First-principles data

DD-PBE0 on HSE06 geometries predicts that Cd on Ga's site in β-Ga2O3 (C2/m) (charge +1, spin 1, on the Ga site with 6 O at a mean 2.00 Å, about Cs symmetry, nucleus: Ga with 6 O at 1.93 to 2.04 Å, 2.01 Å from the atom with the most spin, mean of 2 alike) has a C<sub>Q</sub>(⁶⁹Ga) of 10.5 MHz and a net unpaired spin inside the atomic Voronoi polyhedron of -0.005 electrons.
r²SCAN+rVV10 predicts that the reaction H2S(g) → SH* + H* (dissociative adsorption) at facing atoms of two dimer rows (bare Si and bare Si) on clean silicon (001) surface with a 2×1 reconstruction (periodic surface cell, 2.36 nm²) has a zero-point correction to E<sub>a</sub> from the adsorbed state of -0.10 eV, a ΔZPE of the transition state relative to the separated reactants of -0.02 eV and a ΔZPE_ads before reaction of 0.08 eV.